Calculated properties

ZrO2 (polar orthorhombic Pca2₁) doped with Sb on 6.25% of the cation sublattice and charge-balanced by vacancies on 1.56% of O sites, stress-free, one quasi-random Zr30Sb2O63 cell, single domain, axis 1 the long one and 3 along the polarization as counted from fluorite by PBEsol (remark: not checked against measurements) => piezoelectric constant e33 -1.33 C/m², piezoelectric constant e31 -1.49 C/m², piezoelectric constant e32 -1.65 C/m², piezoelectric constant e15 -0.28 C/m², piezoelectric constant e24 0.73 C/m²
amorphous In-Ga-O with In:Ga = 1:1, O atom (of a hydroxyl; neighbours Ga at 1.86 Å (which has 4 O), In at 2.14 Å (5 O); H at 1.038 Å; 1.04 Å from the defect) at interstitial H (charge +1; as a hydroxyl; nearest metals Ga at 2.4 Å, In at 2.7 Å, Ga at 2.8 Å, In at 2.9 Å and In at 3.1 Å) by LAK with a full core hole on r2SCAN geometries (remark: such values missed their lab check; a learned potential made the glass; includes a lasting rearrangement of the glass) => shift of the onset of the O K-edge absorption (relative to the same atom without the defect) 1.62 eV, shift of the centroid of the O K-edge absorption (relative to the same atom without the defect) 1.39 eV
W(110) (clean surface), reaction Mo(cht)(CO)3 → Mo(cht)(CO)2* + CO* (Mo(cht)(CO)3 = tricarbonyl(cycloheptatriene)molybdenum), 1.13 nm² cell by r2SCAN+rVV10 => lower bound on the transition state's imaginary frequency 85 cm-1
As substituting for Si at the Σ5 (210)[001] symmetric tilt grain boundary in diamond-cubic Si, charge 0, one solute atom per 0.99 nm² by HSE06 (remark: not checked against measurements; a carrier is delocalized, so it depends on the cell's size) => segregation energy from a substitutional site in bulk Si (negative if bound) (most stable site) -0.10 eV
Ru(0001) (clean surface), tricarbonyl(trimethylenemethane)ruthenium adsorbed on a full inhibitor layer of trimethoxy(propyl)silane (bound by Si(nPr)(OMe)3 → SiC6H15O3* + ½ H2; 1.9 per nm²), less one molecule per cell,, 1.57 nm² cell by r2SCAN+rVV10 => shortest distance from the molecule's C to the surface's Ru 2.32 Å, height of the precursor's Ru above the undisturbed layer's top heavy atom -1.1 Å, net Bader charge of the adsorbed molecule -0.32 e
PFBr⁻(g) → PBr⁻(g) + F(g) by ωB97M-V//ωB97X-D3(BJ) (remark: not checked against measurements) => dissociation energy at 0 K 4.93 eV
free-standing (111) slab of polar orthorhombic (Pca21) Hf0.5Zr0.5O2 with 2 cation layers, polar axis c, Hf and Zr in alternate planes, with 4 × (O replaced by 2 F) on each face per 45 Å² cell by HSE06 on r2SCAN+rVV10 geometries (remark: not checked against measurements; includes the effect of the field from its faces' net charge; it may have no barrier to the lower form; only metastable) => excess energy per surface area (mean of both faces, relative to the crystal and free HF and H2O at 0 K) -0.680 J/m², energy relative to the bulk monoclinic (P21/c) phase and free HF and H2O at 0 K -415.0 meV per cation, energy change from the bare film (per O replaced by 2 F, taking up HF and giving off H2O, negative if favorable) -1.321 eV
amorphous Ga-Zn-O with Ga:Zn = 1:1, O atom (bonded to 1 Ga and 2 Zn; 2.60 Å from the defect) at an O vacancy holding one H (charge -1; as H on metal; the missing O was bonded to 2 Ga and 2 Zn; nearest metals Ga at 1.5 Å, Ga at 1.6 Å, Zn at 1.9 Å, Zn at 2.4 Å and Zn at 2.9 Å) by LAK on r2SCAN geometries (remark: such values missed their lab check; a learned potential made the glass; metals trap two of the electrons, and in HSE06 such forms are almost never as stable as charge +1) => quadrupole coupling C_Q of ¹⁷O 4.78 MHz
zinc blende BP (F-43m), Cr replacing B, charge +1, 2 unpaired electrons by HSE06 (remark: from a small supercell, whose images affect the defect strongly) => distance from Cr to P (the 4 nearest P) 2.20 Å, stretching force constant between Cr and P (the 4 nearest P) 14.8 eV/Å²
reaction WH2Cl(g) + e⁻ → WH2(g) + Cl⁻(g) by CCSD(T)//ωB97X-D3(BJ) (remark: not checked against measurements) => thermochemical threshold energy at 0 K 0.89 eV
vacuum-separated HfO2 (101) slab containing 4 cation planes and constructed from the tetragonal structure (space group P42/nmc), indexed on a 3.6 × 3.6 × 5.2 Å cell, bare by r2SCAN+rVV10 (remark: not checked against measurements; the k-mesh can miss a band edge) => ionisation energy (mean of both faces) 7.17 eV, electron affinity (mean of both faces) 2.38 eV, calculated band gap (counting any surface states) 4.79 eV
YAg2 (I4/mmm) by RPBE + Boltzmann transport with electron-phonon scattering (remark: the same calculation in r2SCAN missed its lab check on Hall coefficients for a constant mean free path) => ordinary weak-field Hall coefficient at 295 K (negative if electron-like) (field along a) -3.44 ×10⁻¹⁰ m³/C, ordinary weak-field Hall coefficient at 295 K (negative if electron-like) (field along c) 1.15 ×10⁻¹⁰ m³/C, ordinary weak-field Hall coefficient at 295 K (negative if electron-like) (averaged over directions) -1.91 ×10⁻¹⁰ m³/C, phonon-limited Hall mobility at 295 K (from the means over directions) 17 cm²/(V s)
cyclo[CH(SiCl2)CHCHCHCH](ads) on NiSi2(111), Si-terminated by r2SCAN+rVV10//rev-vdW-DF2 (remark: the same calculation in rev-vdW-DF2 missed its lab check) => formation energy (against HCl(g), SiH4(g), CH4(g) and H2(g)) 3.02 eV
4H-CSi (P63mc), pair made of Mg replacing Si and a C monovacancy, 4H polytype, charge +1, spin 1/2, on the hexagonal site of Si and the quasi-cubic site of C, about C1 symmetry, nucleus: C with 3 Si at 1.82 to 1.84 Å and 1 Mg at 2.09 Å, 3.39 Å from the atom with the most spin by r2SCAN on HSE06 geometries (remark: in a test radical the isotropic part was over 25% off the all-electron value) => isotropic ¹³C hyperfine coupling a 13.6 MHz, axial ¹³C hyperfine coupling b (A∥ = a + 2b) 7.09 MHz
CH3CHCCCH2 on CsCl-structured RuSi(110), mixed Ru/Si termination by detailed balance with unit sticking on RPBE//rev-vdW-DF2 (remark: the same calculation in rev-vdW-DF2 missed its lab check on binding energies) => log10 of the desorption rate constant in s⁻¹ (200 °C) 10.0, log10 of the desorption rate constant in s⁻¹ (300 °C) 11.7, log10 of the desorption rate constant in s⁻¹ (400 °C) 12.8
reaction Ti(CH3)2(Cp)* → Ti(CH3)2* + (Cp)* on Si-terminated C49-TiSi2(021) (axes a < c < b) by rev-vdW-DF2 (remark: this method missed its lab check) => activation barrier from the adsorbed reactant 1.68 eV
bare α-Al2O3(0001), ordered monolayer of the thiol C11H24S (R-SH → RS* + H*, R = undecyl, H* on a surface anion), 3.41 molecules per nm², 2 per cell by r2SCAN+rVV10 on rev-vdW-DF2 geometries (remark: not checked against measurements) => reaction energy per molecule (from the uncoated surface and the gas, negative if favourable) -2.31 eV
a-Si3N4 surface bearing 4.3 NH2 groups and 4.3 NH groups per nm², reaction [C2H3O2]* + Hf(NO3)4 → NO3* + [C2H3O2]Hf(NO3)3 at a full inhibitor layer of acetic acid (bound by AcOH + NH2* → C2H3O2* + NH3; 4.3 per nm²), 1.16 nm² cell, gas at 10 Pa by transition-state theory on rev-vdW-DF2//r2SCAN+rVV10 (remark: not checked against measurements; from a constrained structure, not a true saddle; its edge-sharing tetrahedra may be unusually reactive; one patch of a glass that a learned potential made; the slab has a lower form; with estimated vibrations) => log10 of the rate constant of the reaction from the adsorbed state in s⁻¹ (250 °C) -13.3
HCl-adsorbed InP(110) (surface density 4.1 HCl nm⁻², no preadsorbed species), 1.47 nm² cell by r2SCAN+rVV10 (remark: this method missed its lab check on level shifts) => highest occupied level of the slab's upper half (relative to vacuum) -6.63 eV, lowest unoccupied level of the slab's upper half (relative to vacuum) -5.05 eV
low-density amorphous InGaZnO4 (5.24 g/cm³), O atom (bonded to 2 In and 2 Zn; 3.53 Å from the defect) at interstitial H (charge +1; as a hydroxyl; nearest metals Zn at 2.6 Å, Zn at 2.6 Å, In at 2.8 Å, In at 2.9 Å and Ga at 3.2 Å) by HSE06 on r2SCAN geometries (remark: such values missed their lab check; a learned potential made the glass) => quadrupole coupling C_Q of ¹⁷O 3.28 MHz
product complex of the gas-phase ligand exchange SiHCl3 + Al(N(CH3)2)3 → SiHCl2N(CH3)2 + Al(N(CH3)2)2Cl, singlet by r2SCAN-D4//ωB97X-D3(BJ) (remark: not checked against measurements) => enthalpy at 298 K relative to the separated reactants -160.1 kJ/mol
gas-phase electron-impact dissociative ionization e + AlCl3(PH3) → AlCl2(PH3)⁺ + Cl + 2e by PBE0-D3(BJ)//ωB97X-D3(BJ) (remark: not checked against measurements) => thermochemical threshold energy at 0 K 11.42 eV
gas-phase dissociation Hf(vinyl)Cl3⁺ → HfCl3⁺ + C2H3 by ωB97M-V//ωB97X-D3(BJ) (remark: not checked against measurements) => dissociation energy at 0 K 2.09 eV
a free-standing (001) film of 6 cation layers cut from antipolar orthorhombic (Pbca) ZrO2, indexed on a 10.1 × 5.3 × 5.1 Å cell, at +1.5% biaxial strain, bare by r2SCAN+rVV10 (remark: not checked against measurements; the k-mesh can miss a band edge) => electron affinity (from the bulk band edge, mean of both faces) 4.02 eV